Computed values

At the DFT-r2SCAN level, an O atom (bonded to 2 In and 2 Zn; to 3 In and 1 Zn without the defect; 2.26 Å from the defect) at an O vacancy with one H 4.6 Å away (charge +1; as H on metal; the missing O was bonded to 1 In and 3 Zn; the metals nearest to the vacant site are Zn at 1.9 Å, Zn at 2.3 Å, In at 2.6 Å, Zn at 2.9 Å and Ga at 3.2 Å) in amorphous InGaZnO4 (cooled at 270 K/ps) (remark: such values missed their lab check; a learned potential made the glass; includes a lasting rearrangement of the glass) shows a ¹⁷O quadrupolar coupling constant C_Q of 2.66 MHz and an asymmetry parameter of the nuclear quadrupole interaction of 0.84.
According to PBE0-D3(BJ)/SMD//B3LYP-D4, the aqueous cleavage of the Ge-Ge bond of Ge(GeH3)(OH)F-GeH3 (a cluster model of germanium) by HF (3 further explicit waters, etchant at 1 mol/L, associative path) (remark: this method missed its lab check; in ωB97M-V/SMD it lies below a neighboring minimum, so is no barrier from that side) has a ΔG_TS1 referenced to the separate reactants (Ge–F bond making and H transfer, T = 25 °C) of 30.5 kJ mol⁻¹ and a TS3 free energy referenced to the free reactants (H transfer, 25 °C) of 123.5 kJ mol⁻¹.
According to optB88-vdW on rev-vdW-DF2 geometries, an ordered monolayer of the carboxylic acid C8H8O2 (R-COOH → RCOO* + ½ H2, R = benzyl) on adsorbate-free Rh(111) surface (remark: this kind of calculation missed its lab check) has a packing density with the lowest energy per molecule among 3.22, 4.02 and 4.6 of 4.02 molecules/nm².
According to one-shot HSE06 on r²SCAN+rVV10 orbitals and geometries, a free-standing (100) film of 6 cation layers cut from antipolar orthorhombic (Pbca) HfO2 (indexed on a 10.0 × 5.2 × 5.0 Å cell, with 1 HCl taken up on each face per 26 Å² cell) (remark: not checked against measurements; the bare film is only metastable) has an integral adsorption energy per HCl, starting from the uncovered film (negative for exothermic uptake) of -1.917 eV.
At the rev-vdW-DF2 level, the reaction PH2* → PH* + H* on Mo/Si-terminated tetragonal MoSi2(110) (remark: not checked against measurements) shows a Δ_rE for separately adsorbed species of -0.28 eV.
At the r²SCAN molecular dynamics level, one impact of a neutral 50 eV Ar atom on freestanding monolayer h-BN (incident at 75° from the normal, on a line that passes 1.75 Å from N at the top and 1.78 Å from B at the top, slab at 0 K) (remark: one trajectory, not a mean) shows an E_kin of the remaining atoms at the final time step (174 fs) of 2.04 eV, a potential energy change at the end of the simulation (174 fs) of 2.17 eV and a dissipated energy E_diss from damping that mimics the surrounding solid (end of run, 174 fs) of 0.25 eV.
At the r²SCAN ΔSCF on r²SCAN+rVV10 geometries level, a C atom (in a molecule with no bond to the surface; bonded to H and 2 C; one of 5 alike) of intact adsorbed benzaldehyde on H-covered Ru(0001) (θ = 1 ML, fcc sites) (adsorption density 0.99 nm⁻²) (remark: not checked against measurements; a charge-transfer final state, so the main line may lie higher) shows a core-level C 1s binding-energy shift (relative to C bonded to H and 2 C in gaseous benzaldehyde, a mean over 5 such atoms, after adding the adsorbate-free surface's work function) of -1.67 eV and a final-state (screening) part of the C 1s shift (relative to C bonded to H and 2 C in gaseous benzaldehyde, a mean over 5 such atoms, after adding the adsorbate-free surface's work function) of -1.92 eV.
According to r²SCAN ΔSCF on r²SCAN+rVV10 geometries, a Cl atom (bonded to B, and to Si of the surface; one of 2 alike) of intact adsorbed BCl3 on clean β-Si₃N₄(101̄0) slab (adsorption density 0.76 nm⁻²) (remark: its lab check passed, but had no case like this; at best metastable, as a reacted form is lower; a bond of the surface opens) has a Cl 2p3/2 binding energy (referenced to the vacuum level of the adsorbate-free surface, calibrated to one measured line) of 207.05 eV.